Simulation summary

formula & space group & case & theory & volume [Å³/atom] \\
\hline
bismuth diselenide & P-1 & at 3 GPa & rVV10 & 27.8 \\